Computed values

With r2SCAN+U, we obtain for SrCaMnTiO6 (Pma2) a calculated band-gap energy of 1.03 eV.
Calculations on Cu2O3 (Cmmm) with hybrid DFT (HSE06) yield a calculated band-gap energy of 0.00 eV.
Calculations on Y2Pt9Al16 (Immm) with DFT (r2SCAN) yield a calculated band-gap energy of 0.00 eV.
With hybrid DFT (HSE06), we obtain for C16H22La2O14P4 (P-1) a calculated band-gap energy of 4.92 eV.
With DFT (r2SCAN), we obtain for Sc2Co3Cu (R-3m) a calculated band-gap energy of 0.00 eV.
Calculations on Tl3Pu2VSe6 (C2/m) with r2SCAN+rVV10 yield a calculated band-gap energy of 0.00 eV.
With hybrid DFT (HSE06), we obtain for CsBiSnBr6 (P312) a calculated band-gap energy of 3.20 eV.
With hybrid DFT (HSE06), we obtain for ZnInAlSe4 (I-4) a calculated band-gap energy of 2.35 eV.